Calculated properties

WFe3 in Fm-3m; EAM (force field); bulk modulus B_0: 247 GPa